compound, space group, system, theory, remark, surface formation energy [J/m2], experiment
In, Im-3m, "(111) surface, 20.4 Å film", PBE, doubtful: it includes the strain energy of another functional's geometry, 0.31, "In (I4/mmm): mean surface energy 0.674 J/m² (high temperature, near melting point)"
MgZnO2, R3m, "(11-20)-oriented surface, film 6.5 angstroms in thickness", PET-OMAD-S (machine-learned potential), -, 1.23, -
Al2AsSb, R3m, "(11-20)-oriented surface, film 4.2 angstroms in thickness", PBEsol, -, 0.55, -
HfMoN2, P-6m2, "(11-20) surface, 7.3 Å film", r2SCAN, -, 2.38, -
wurtzite indium phosphide, P6_3mc, "(10-10)-oriented surface, film 10.9 angstroms in thickness", PET-MAD-S 1.6 (machine-learned potential), -, 0.63, "InP (F-43m): surface energy 0.86 J/m² ((110) face, fracture surface energy)"
Ni2CuSn, Ama2, "(100)-oriented surface, film 6.4 angstroms in thickness", PBE, doubtful: it includes the strain energy of another functional's geometry, 0.99, -
iron tetraboride, Pnnm, "(010)-oriented surface, film 5.3 angstroms in thickness", MACE-MPA-0 (machine-learned potential), -, 3.33, -
ReCoB, Pnma, "(100)-oriented surface, film 11.1 angstroms in thickness", r2SCAN, doubtful: it includes the strain energy of another functional's geometry, 3.61, -
low cristobalite (silica), -, "(001)-oriented surface, film 6.9 angstroms in thickness", PBE, doubtful: it includes the strain energy of another functional's geometry, 2.03, "SiO2 (amorphous): mean surface energy 0.259 J/m² (296 K, surface in air, HF solution calorimetry)"
NiPd, P-3m1, "(10-10)-oriented surface, film 4.7 angstroms in thickness", MEAM (force field), -, 1.28, -
SnGeO4, P2_1/c, "(001)-oriented surface, film 9.9 angstroms in thickness", SevenNet-l3i5 (machine-learned potential), -, 1.11, -
C11b molybdenum disilicide, -, "(001)-oriented surface, film 11.7 angstroms in thickness", PBEsol, -, 2.62, -
MgSnO3, C2/m, "(001) surface, 18.1 Å film", rigid-ion Morse (force field), -, 1.06, -
GaAl3AsSb3, R3m, "(11-20) surface, 6.5 Å film", PBE, -, 0.54, -
antimony arsenide, R3m, "(11-20)-oriented surface, film 14.2 angstroms in thickness", LDA, doubtful: it includes the strain energy of another functional's geometry, 0.78, -
TaNbO5, P21/m, "(010) surface, 5.7 Å film", PBE, doubtful: it includes the strain energy of another functional's geometry, 0.63, -